Calculated properties

Pb7Cl2F12 (P-6) | r2SCAN shifted to the HSE06 gap+SOC | ordinary index n_o at 589 nm (E ⊥ c) 2.00 | index of refraction along c at a wavelength of 589 nm 2.03
Ca₂Ni₄InSi₃ (P4̄m2) | r2SCAN | mean Bader basin volume V_Bader of Ca 12.8 Å³ | mean Bader basin volume V_Bader of Ni 16.0 Å³ | mean Bader basin volume V_Bader of In 18.8 Å³ | mean Bader basin volume V_Bader of Si 17.5 Å³
Ce₃O₄Te (P4/mmm) | r2SCAN+U | magnetic moment per atom 0.25 μB/atom
Ca3Mg3Zn2 (P-62m) | r2SCAN | average Bader charge of Ca 1.29 e | average Bader charge of Mg 0.14 e | average Bader charge of Zn -2.13 e
K₂Pa₂Te₅ (Cmce) | r2SCAN+rVV10 | magnetic moment per atom 0.22 μB/atom
RbAu2Tl2 (C2/m) | r2SCAN | density of electronic states at ε_F 0.40 per eV per atom
Ca₃Rh₂As₄ (C2/m) | r2SCAN | electric field gradient V_zz at Rh 2.82 ×10²¹ V/m² | Rh quadrupolar asymmetry parameter η_Q 0.42
Bi₂ZnCoO₆ (R3) | r2SCAN+U | mean Bader basin volume V_Bader of Bi 16.6 Å³ | mean Bader basin volume V_Bader of Zn 8.7 Å³ | mean Bader basin volume V_Bader of Co 7.2 Å³ | mean Bader basin volume V_Bader of O 11.6 Å³
C₁₃H₉CoNO₅ (Imma) | r2SCAN+rVV10 | average electron effective mass 43.00 mₑ
V2RuGa (Immm) | r2SCAN | plasma frequency 3.60 eV | root-mean-square Fermi velocity 2.76 ×10⁵ m/s | ρ·λ 11.6 ×10⁻¹⁶ Ω m² | minimum plasma energy ħω_p 2.19 eV | highest plasma frequency ω_p in any direction 4.13 eV | product of bulk resistivity and mean free path (ρ_0λ) along the optimal axis 8.42 ×10⁻¹⁶ Ω m²
CsBa₂Co₂F₁₁ (I4̄m2) | r2SCAN+U | Cs 5p orbital occupancy per atom 6.0 | occupied Cs 5p band center relative to the valence band maximum -4.44 eV | Ba 5p orbital occupancy per atom 6.0 | occupied Ba 5p band center relative to the valence band maximum -9.13 eV | Co 3d orbital occupancy per atom 6.6 | occupied Co 3d band center relative to the valence band maximum -4.20 eV
olivine-type Mn₂GeTe₄ | r2SCAN+rVV10 | density of electronic states at ε_F 0.11 per eV per atom